BaNi2PAs (I4mm), (100) surface, 7.9 Å film; LDA; electron work function 3.89 eV